| Crystal | Symmetry | System | Functional | Remark | Result |
|---|---|---|---|---|---|
| rocksalt barium telluride | Fm$\bar{3}$m, no. 225 | (210) surface plane, terminated by a half-occupied layer of BaTe, with BaTe beneath | r2SCAN+rVV10 | - | vertical relaxation of surface barium (negative towards the centre of the slab) -0.12 Å; vertical relaxation of surface tellurium (negative towards the centre of the slab) 0.01 Å |
| La$_2$N$_2$Se | C2/c, no. 15 | (31$\bar{1}$) surface plane, N-terminated, with La beneath, from the bulk band edges | r²SCAN | - | electron affinity (EA) 2.0 eV |
| RbTmO$_2$ | R$\bar{3}$m, no. 166 | vacancy on the O sublattice | r2SCAN with HSE06 band edges | further charges may be stable | emission linewidth at room temperature for hole capture by the +1 charge state 0.50 eV |
| Ba2CaRuO6 | Fm-3m | (111) surface, ending in half a plane of Ca over Ba | r²SCAN | - | local moment on the ruthenium atoms nearest the surface 0.94 μB |